* BiB3O6 (C2): r2SCAN+rVV10 magnetic moment per atom 0.00 μ_B/atom
* Na3H3Se2S (P3m1): r2SCAN magnetic moment per atom 0.00 μ_B/atom